{"compound": "trigonal RuPtSn₂", "space_group": "No. 164", "system": "(101̄0) surface plane", "method": "DFT-r2SCAN", "surface energy per unit area [J m-2]": 1.21}
{"compound": "tetragonal Li₈Ga", "space_group": "No. 139", "system": "(310) surface plane", "method": "DFT-r2SCAN", "remark": "perhaps lowered by a distortion", "surface energy per unit area [J m-2]": 0.52}
{"compound": "rhombohedral KIn₃Ta₃WO₁₂", "space_group": "No. 166", "system": "(112̄6) surface plane", "method": "DFT-r2SCAN", "surface energy per unit area [J m-2]": 0.93}
{"compound": "cubic Ag₃VTe₄", "space_group": "No. 215", "system": "(211) surface plane", "method": "r2SCAN+rVV10", "remark": "may be polar", "surface energy per unit area [J m-2]": 0.50}
{"compound": "AuReN2", "space_group": "P42/mmc", "system": "(201) surface", "method": "DFT-r2SCAN", "surface energy per unit area [J m-2]": 0.45}
{"compound": "BaSrScWO5N", "space_group": "Imm2", "system": "(001) surface", "method": "DFT-r2SCAN", "remark": "may be polar", "surface energy per unit area [J m-2]": 1.24}
{"compound": "rhombohedral Sc₂Zr₃Hg₄B₈", "space_group": "No. 166", "system": "(0001) surface plane", "method": "DFT-r2SCAN", "surface energy per unit area [J m-2]": 0.42}
{"compound": "orthorhombic CsCuS₄", "space_group": "No. 19", "system": "(012) surface plane", "method": "DFT-r2SCAN", "remark": "perhaps lowered by a distortion", "surface energy per unit area [J m-2]": 0.23}
{"compound": "tetragonal CuMg₂O₃", "space_group": "No. 129", "system": "(110) surface plane", "method": "r2SCAN+U+rVV10", "surface energy per unit area [J m-2]": 1.09}
{"compound": "Li2GdSiN3", "space_group": "C2/m", "system": "(20-1) surface", "method": "DFT-r2SCAN", "remark": "perhaps lowered by a distortion", "surface energy per unit area [J m-2]": 0.85}
{"compound": "trigonal KMn₃Sb₄", "space_group": "No. 164", "system": "(101̄3) surface plane", "method": "DFT-r2SCAN", "surface energy per unit area [J m-2]": 0.49}
{"compound": "SrGdO2F", "space_group": "Pnma", "system": "(121) surface", "method": "DFT-r2SCAN", "surface energy per unit area [J m-2]": 0.84}